DFT results

HfGe2 (P4/nmm); r²SCAN; G: 41 GPa; Young's modulus E: 110 GPa
Sr7Cu16SnO24 (Pmm2); r2SCAN+U; atomic volume: 13 Å³ per atom
Sr2Al2O5 (Ima2); HSE; calculated direct band gap: 4.57 eV; calculated E_g^SOC: 4.57 eV
Li₁₅GdCO₇ (Cm); r²SCAN; atomic volume: 9 Å³ per atom
potassium sulfocyanide (Pbcm); r²SCAN; formation energy per atom: -0.5 eV per atom; vs observed: formation enthalpy = -200.2 kJ/mol (298 K)
Pb₂Ti₄O₉F₂ (C2/m), Al_Ti defect; r2SCAN, against HSE06's band edges; acceptor transition level relative to the valence band maximum: 0.56 eV; energy separation between the deepest defect level and the nearest band edge: 0.56 eV; classical capture barrier: 0.71 eV
yttrium oxide fluoride (P2₁/c); an estimate of Ce³⁺'s light (r2SCAN+U ΔSCF and a learned potential's force constants); estimated ΔE_Stokes(Ce³⁺): 0.23 eV; estimated PL linewidth of each Ce(III) doublet component at T = 300 K: 199 meV
yttrium silicide (Y₄Si₉) (P1); r2SCAN+rVV10; K_0: 85 GPa
manganese nickel copper germanide (Mn₄Ni₆CuGe₆) (Im3̄m), (111) surface, slab: large; RPBE; energy of hydrogen adsorption with the revised Perdew–Burke–Ernzerhof (RPBE) functional: -0.39 eV; E_ads of CH₃ (RPBE): 1.02 eV; RPBE ΔΔE_ads (H − CH₃): -1.41 eV
Sc-Co-Ni compound Sc₁₅Co₁₆Ni₁₇ (F4̄3m); r²SCAN; total magnetic moment per atom: 0.4 Bohr magnetons per atom
TlGaTe2 (C2); HSE; total magnetic moment per atom: 0.0 Bohr magnetons per atom
zinc vanadium oxide (ZnV₃O₆) (R3); r²SCAN; atomic volume: 10 Å³ per atom
yttrium silicide (Y₃Si₂) (R3̄), (112̄6) surface; r²SCAN; work function Φ: 3.2 eV
UHf₂₃CO₂₃N₁₆ (Pm); r2SCANh; total magnetic moment per atom: 0.0 Bohr magnetons per atom
LiTl11Pa4F32 (Cm); PBE0; formation energy per atom: -3.0 eV per atom
holmium scandium gallium oxide (Ho₃Sc₂Ga₃O₁₂) (Ia3̄d); r²SCAN; donor level depth E_C − E_D (hydrogenic model): 33.95 meV; donor Bohr radius: 14.0 angstrom; static dielectric constant for point-charge screening: 15.1
Ra2LaSbO6 (Fm-3m), (100) surface; r²SCAN; ionization energy (IE) calculated with a semilocal XC functional: 4.73 eV; electron affinity at the semilocal level: 0.11 eV
Ba2TeO5 (Pnma); r²SCAN; crystallographic density D_x: 6.45 g cm⁻³; decomposition energy (negative if stable): -15 meV atom⁻¹; cohesive energy: 4.88 eV per atom
(010) monazite-type neodymium orthovanadate surface; r²SCAN; surface energy per unit area: 0.7 J/m2
BaPrAlTiO₆ (P4mm); r²SCAN (remark: 4f moments left out); total magnetic moment per atom: 0.0 Bohr magnetons per atom
hafnium zirconium oxide (Hf₂ZrO₆) (P4₂/nmc), (102) surface, against: GaN; HSE06, as a correction to r2SCAN (remark: about 0.6 eV more on a face of like energy); ionization potential from the HSE06 hybrid functional: 7.61 eV; E_vac − E_C (HSE06): 1.57 eV
ScHf3C4 (R-3m), dilute O solute; r²SCAN; solution energy of O on the C site: -6.76 eV; heat of solution of oxygen on the carbon sublattice at the solubility limit: -0.27 eV; misfit volume of substitutional oxygen on the carbon sublattice: -2.5 Å³
cubic AlV₂O₄; r²SCAN; formation energy per atom: -2.8 eV per atom
Na2(NO2)(NO3) (C2); r²SCAN; G: 12 GPa; Young's modulus E: 32 GPa